First-principles data

Task: estimate the DFT-r2SCAN result for β-diniobium nitride.
Answer: 11 component of the elastic stiffness tensor in Voigt notation 443 GPa, 12 component of the elastic stiffness tensor in Voigt notation 168 GPa, 13 component of the elastic stiffness tensor in Voigt notation 193 GPa, 33 component of the elastic stiffness tensor in Voigt notation 446 GPa, 44 component of the elastic stiffness tensor in Voigt notation 147 GPa and 15 component of the elastic stiffness tensor in Voigt notation -31.1 GPa

Q: What does DFT-r2SCAN give for Zr4Co3Cu in Pmm2 (remark: elastically unstable)?
A: The 11 component of the elastic stiffness tensor in Voigt notation is 173 GPa, the 12 component of the elastic stiffness tensor in Voigt notation is 84.5 GPa, the 13 component of the elastic stiffness tensor in Voigt notation is 98.5 GPa, the 22 component of the elastic stiffness tensor in Voigt notation is 181 GPa, the 23 component of the elastic stiffness tensor in Voigt notation is 123 GPa and the 33 component of the elastic stiffness tensor in Voigt notation is 190 GPa.

Q: What does DFT-r2SCAN give for Sc₆N₅ in C2/m?
A: The 46 component of the elastic stiffness tensor in Voigt notation is -7.8 GPa.

Q: What does DFT-r2SCAN give for MoB2O6 in Ibam?
A: The 11 component of the elastic stiffness tensor in Voigt notation is 129 GPa, the 12 component of the elastic stiffness tensor in Voigt notation is 6.2 GPa, the 13 component of the elastic stiffness tensor in Voigt notation is 10.2 GPa, the 22 component of the elastic stiffness tensor in Voigt notation is 126 GPa, the 23 component of the elastic stiffness tensor in Voigt notation is 55.3 GPa and the 33 component of the elastic stiffness tensor in Voigt notation is 188 GPa.

Q: What does DFT-r2SCAN give for Mg2Ag2Ga in C2/m?
A: The 46 component of the elastic stiffness tensor in Voigt notation is -3.1 GPa.

Q: What does DFT-r2SCAN give for CaMn3P2 in C2/m?
A: The 44 component of the elastic stiffness tensor in Voigt notation is 42.8 GPa, the 55 component of the elastic stiffness tensor in Voigt notation is 22.7 GPa, the 66 component of the elastic stiffness tensor in Voigt notation is 53.8 GPa, the 15 component of the elastic stiffness tensor in Voigt notation is 11.9 GPa, the 25 component of the elastic stiffness tensor in Voigt notation is 10.4 GPa and the 35 component of the elastic stiffness tensor in Voigt notation is 22.8 GPa.

Task: estimate the DFT-r2SCAN result for Mg3PtGa3 in C2/m.
Answer: 44 component of the elastic stiffness tensor in Voigt notation 34.9 GPa, 55 component of the elastic stiffness tensor in Voigt notation 58.2 GPa, 66 component of the elastic stiffness tensor in Voigt notation 33.0 GPa, 15 component of the elastic stiffness tensor in Voigt notation -2.1 GPa, 25 component of the elastic stiffness tensor in Voigt notation -0.8 GPa and 35 component of the elastic stiffness tensor in Voigt notation 4.9 GPa

Q: What does DFT-r2SCAN give for La₂CrB₁₀ in Pbam?
A: The 11 component of the elastic stiffness tensor in Voigt notation is 348 GPa, the 12 component of the elastic stiffness tensor in Voigt notation is 124 GPa, the 13 component of the elastic stiffness tensor in Voigt notation is 46.4 GPa, the 22 component of the elastic stiffness tensor in Voigt notation is 349 GPa, the 23 component of the elastic stiffness tensor in Voigt notation is 46.5 GPa and the 33 component of the elastic stiffness tensor in Voigt notation is 449 GPa.

Q: What does DFT-r2SCAN give for NbIr₂Pt in P4/mmm?
A: The 11 component of the elastic stiffness tensor in Voigt notation is 501 GPa, the 12 component of the elastic stiffness tensor in Voigt notation is 217 GPa, the 13 component of the elastic stiffness tensor in Voigt notation is 228 GPa, the 33 component of the elastic stiffness tensor in Voigt notation is 504 GPa, the 44 component of the elastic stiffness tensor in Voigt notation is 205 GPa and the 66 component of the elastic stiffness tensor in Voigt notation is 208 GPa.

Task: estimate the r²SCAN+rVV10 result for C₆H₁₆CoN₁₀O₈ in P1̄.
Answer: 44 component of the elastic stiffness tensor in Voigt notation 15.3 GPa, 55 component of the elastic stiffness tensor in Voigt notation 22.4 GPa, 66 component of the elastic stiffness tensor in Voigt notation 13.1 GPa, 14 component of the elastic stiffness tensor in Voigt notation -3.7 GPa, 15 component of the elastic stiffness tensor in Voigt notation -12.1 GPa and 16 component of the elastic stiffness tensor in Voigt notation -4.5 GPa

Task: estimate the r²SCAN+rVV10 result for Tl2CeS3 in C2/m.
Answer: 46 component of the elastic stiffness tensor in Voigt notation 10.5 GPa

Q: What does DFT-r2SCAN give for ZrTi4Cu in P4/mmm?
A: The 11 component of the elastic stiffness tensor in Voigt notation is 187 GPa, the 12 component of the elastic stiffness tensor in Voigt notation is 62.9 GPa, the 13 component of the elastic stiffness tensor in Voigt notation is 98.1 GPa, the 33 component of the elastic stiffness tensor in Voigt notation is 145 GPa, the 44 component of the elastic stiffness tensor in Voigt notation is 65.6 GPa and the 66 component of the elastic stiffness tensor in Voigt notation is 35.4 GPa.

Q: What does DFT-r2SCAN give for BaSr₂Zn in I4/mmm?
A: The 11 component of the elastic stiffness tensor in Voigt notation is 27.6 GPa, the 12 component of the elastic stiffness tensor in Voigt notation is 10.9 GPa, the 13 component of the elastic stiffness tensor in Voigt notation is 8.5 GPa, the 33 component of the elastic stiffness tensor in Voigt notation is 26.9 GPa, the 44 component of the elastic stiffness tensor in Voigt notation is 9.6 GPa and the 66 component of the elastic stiffness tensor in Voigt notation is 16.1 GPa.

Task: estimate the r²SCAN+U result for FeInCrF₆ in C2.
Answer: 46 component of the elastic stiffness tensor in Voigt notation 5.5 GPa

Q: What does DFT-r2SCAN give for Gd₃Co₂Ge₄ in C2/m?
A: The 46 component of the elastic stiffness tensor in Voigt notation is 7.9 GPa.

Task: estimate the r²SCAN+rVV10 result for C15H10KNO5 in P21.
Answer: 46 component of the elastic stiffness tensor in Voigt notation -1.5 GPa

Q: What does r²SCAN+rVV10 give for C12H9FN2O in Cc?
A: The 11 component of the elastic stiffness tensor in Voigt notation is 19.6 GPa, the 12 component of the elastic stiffness tensor in Voigt notation is 11.9 GPa, the 13 component of the elastic stiffness tensor in Voigt notation is 12.6 GPa, the 22 component of the elastic stiffness tensor in Voigt notation is 30.4 GPa, the 23 component of the elastic stiffness tensor in Voigt notation is 11.5 GPa and the 33 component of the elastic stiffness tensor in Voigt notation is 13.3 GPa.

Task: estimate the DFT-r2SCAN result for MoPt2 in Immm.
Answer: 11 component of the elastic stiffness tensor in Voigt notation 506 GPa, 12 component of the elastic stiffness tensor in Voigt notation 237 GPa, 13 component of the elastic stiffness tensor in Voigt notation 134 GPa, 22 component of the elastic stiffness tensor in Voigt notation 447 GPa, 23 component of the elastic stiffness tensor in Voigt notation 225 GPa and 33 component of the elastic stiffness tensor in Voigt notation 526 GPa

Task: estimate the r²SCAN+U+rVV10 result for Cs₃FeBr₅ in I4/mcm.
Answer: 11 component of the elastic stiffness tensor in Voigt notation 21.0 GPa, 12 component of the elastic stiffness tensor in Voigt notation 8.1 GPa, 13 component of the elastic stiffness tensor in Voigt notation 11.8 GPa, 33 component of the elastic stiffness tensor in Voigt notation 23.0 GPa, 44 component of the elastic stiffness tensor in Voigt notation 11.7 GPa and 66 component of the elastic stiffness tensor in Voigt notation 8.9 GPa

Q: What does DFT-r2SCAN give for Ti2Nb3Mo2 in C2/m?
A: The 46 component of the elastic stiffness tensor in Voigt notation is -6.6 GPa.

Task: estimate the DFT-r2SCAN result for HfNiSi in Pnma.
Answer: 11 component of the elastic stiffness tensor in Voigt notation 320 GPa, 12 component of the elastic stiffness tensor in Voigt notation 116 GPa, 13 component of the elastic stiffness tensor in Voigt notation 104 GPa, 22 component of the elastic stiffness tensor in Voigt notation 298 GPa, 23 component of the elastic stiffness tensor in Voigt notation 138 GPa and 33 component of the elastic stiffness tensor in Voigt notation 325 GPa

Task: estimate the DFT-r2SCAN result for TiCrNi₆ in P6̄m2.
Answer: 11 component of the elastic stiffness tensor in Voigt notation 337 GPa, 12 component of the elastic stiffness tensor in Voigt notation 150 GPa, 13 component of the elastic stiffness tensor in Voigt notation 121 GPa, 33 component of the elastic stiffness tensor in Voigt notation 381 GPa and 44 component of the elastic stiffness tensor in Voigt notation 66.5 GPa

Q: What does r²SCAN+rVV10 give for C₂H₁₃B₁₁KNO in C2/m?
A: The 11 component of the elastic stiffness tensor in Voigt notation is 24.4 GPa, the 12 component of the elastic stiffness tensor in Voigt notation is 8.3 GPa, the 13 component of the elastic stiffness tensor in Voigt notation is 18.6 GPa, the 22 component of the elastic stiffness tensor in Voigt notation is 26.2 GPa, the 23 component of the elastic stiffness tensor in Voigt notation is 2.9 GPa and the 33 component of the elastic stiffness tensor in Voigt notation is 41.4 GPa.

Task: estimate the DFT-r2SCAN result for Ca₄LaIn₅ in P4/mmm.
Answer: 11 component of the elastic stiffness tensor in Voigt notation 52.9 GPa, 12 component of the elastic stiffness tensor in Voigt notation 31.1 GPa, 13 component of the elastic stiffness tensor in Voigt notation 35.9 GPa, 33 component of the elastic stiffness tensor in Voigt notation 50.7 GPa, 44 component of the elastic stiffness tensor in Voigt notation 39.2 GPa and 66 component of the elastic stiffness tensor in Voigt notation 41.2 GPa

Task: estimate the DFT-r2SCAN result for Pd2Au3In3 in P-62m.
Answer: 11 component of the elastic stiffness tensor in Voigt notation 185 GPa, 12 component of the elastic stiffness tensor in Voigt notation 112 GPa, 13 component of the elastic stiffness tensor in Voigt notation 96.6 GPa, 33 component of the elastic stiffness tensor in Voigt notation 124 GPa and 44 component of the elastic stiffness tensor in Voigt notation 41.9 GPa

Q: What does DFT-r2SCAN give for URuB₄ in Cmmm?
A: The 11 component of the elastic stiffness tensor in Voigt notation is 539 GPa, the 12 component of the elastic stiffness tensor in Voigt notation is 84.4 GPa, the 13 component of the elastic stiffness tensor in Voigt notation is 114 GPa, the 22 component of the elastic stiffness tensor in Voigt notation is 523 GPa, the 23 component of the elastic stiffness tensor in Voigt notation is 138 GPa and the 33 component of the elastic stiffness tensor in Voigt notation is 407 GPa.

Q: What does r²SCAN+rVV10 give for LiBr₇ in P1̄?
A: The 45 component of the elastic stiffness tensor in Voigt notation is -0.8 GPa, the 46 component of the elastic stiffness tensor in Voigt notation is 0.4 GPa and the 56 component of the elastic stiffness tensor in Voigt notation is 0.3 GPa.

Q: What does DFT-r2SCAN give for Cs2CaH4 in I4/mmm?
A: The 11 component of the elastic stiffness tensor in Voigt notation is 36.6 GPa, the 12 component of the elastic stiffness tensor in Voigt notation is 8.9 GPa, the 13 component of the elastic stiffness tensor in Voigt notation is 6.7 GPa, the 33 component of the elastic stiffness tensor in Voigt notation is 31.2 GPa, the 44 component of the elastic stiffness tensor in Voigt notation is 6.6 GPa and the 66 component of the elastic stiffness tensor in Voigt notation is 16.3 GPa.

Q: What does DFT-r2SCAN give for SrCuZn(PO4)2 in P-1?
A: The 11 component of the elastic stiffness tensor in Voigt notation is 167 GPa, the 12 component of the elastic stiffness tensor in Voigt notation is 78.2 GPa, the 13 component of the elastic stiffness tensor in Voigt notation is 63.0 GPa, the 22 component of the elastic stiffness tensor in Voigt notation is 152 GPa, the 23 component of the elastic stiffness tensor in Voigt notation is 66.1 GPa and the 33 component of the elastic stiffness tensor in Voigt notation is 151 GPa.

Q: What does DFT-r2SCAN give for Cu₂InS₃ in Cc?
A: The 46 component of the elastic stiffness tensor in Voigt notation is -10.2 GPa.

Task: estimate the DFT-r2SCAN result for LuCu₂Si₂ in I4/mmm.
Answer: 11 component of the elastic stiffness tensor in Voigt notation 221 GPa, 12 component of the elastic stiffness tensor in Voigt notation 63.6 GPa, 13 component of the elastic stiffness tensor in Voigt notation 89.9 GPa, 33 component of the elastic stiffness tensor in Voigt notation 237 GPa, 44 component of the elastic stiffness tensor in Voigt notation 95.4 GPa and 66 component of the elastic stiffness tensor in Voigt notation 65.9 GPa

Q: What does DFT-r2SCAN give for Al₄Sb₂O₉ in Pbam?
A: The 11 component of the elastic stiffness tensor in Voigt notation is 195 GPa, the 12 component of the elastic stiffness tensor in Voigt notation is 88.0 GPa, the 13 component of the elastic stiffness tensor in Voigt notation is 66.9 GPa, the 22 component of the elastic stiffness tensor in Voigt notation is 197 GPa, the 23 component of the elastic stiffness tensor in Voigt notation is 78.2 GPa and the 33 component of the elastic stiffness tensor in Voigt notation is 272 GPa.